First-principles data

Calculations on La2CoPt3Ge4 [P-4m2] (spins alternating (100) planes) with r²SCAN (remark: doubtful: it includes the strain energy of another functional's geometry) yield an E − E(FM start) of 68.07 meV per Co atom. Calculations on CoPt₇ [Fm3̄m] (no spin) with TM (remark: doubtful: it includes the strain energy of another functional's geometry) yield an E − E(FM start) of 849.9 meV per Co atom. Calculations on CoAu₃In₃Sn [Pmm2] (spins alternating (001) planes) with r²SCAN (remark: doubtful: it includes the strain energy of another functional's geometry) yield an E − E(FM start) of -6.83 meV per Co atom. With HSEsol, we obtain for TaCo4Au [F-43m] (no spin) (remark: doubtful: it includes the strain energy of another functional's geometry) an E − E(FM start) of 780.7 meV per Co atom. With r2SCAN+rVV10, we obtain for Co5Pd3 [R3m] (no spin) (remark: doubtful: it includes the strain energy of another functional's geometry) an E − E(FM start) of 685.8 meV per Co atom. With HSE06, we obtain for Co₂Ge [Pnma] (no spin) (remark: doubtful: it includes the strain energy of another functional's geometry) an E − E(FM start) of 407.6 meV per Co atom. Calculations on LaCoGe [P4/nmm] (spins alternating (100) planes) with vdW-DF-cx (remark: doubtful: it includes the strain energy of another functional's geometry) yield an E − E(FM start) of 19.67 meV per Co atom. With LDA, we obtain for Co₂Au₁₀InSn₃ [Cm] (no spin) (remark: doubtful: it includes the strain energy of another functional's geometry) an E − E(FM start) of -23.35 meV per Co atom. Calculations on Co3N [P6322] (spins alternating (0001) planes) with LAK (remark: doubtful: it includes the strain energy of another functional's geometry) yield an E − E(FM start) of 8.19 meV per Co atom. With WC, we obtain for Co₃GeSi [Cmcm] (no spin) (remark: doubtful: it includes the strain energy of another functional's geometry) an E − E(FM start) of 12.86 meV per Co atom. With LDA (VWN), we obtain for WCo2 [Fd-3m] (no spin) (remark: doubtful: it includes the strain energy of another functional's geometry) an E − E(FM start) of -0.13 meV per Co atom. With HSEsol, we obtain for Nb₂CoAl₄ [Cm] (spins alternating (110) planes) (remark: doubtful: it includes the strain energy of another functional's geometry) an E − E(FM start) of -41.77 meV per Co atom. Calculations on Co₃Ga₂SnGe [C2/c] (no spin) with HSE12s (remark: doubtful: it includes the strain energy of another functional's geometry) yield an E − E(FM start) of 864.9 meV per Co atom.